DFT results

rhombohedral LiScAlBiO6 in R3, +1.5% uniaxial strain parallel to [1-100] by AM05 -> elastic strain energy 1.240 meV atom⁻¹, uniaxial tensile stress (negative in compression) 2.505 GPa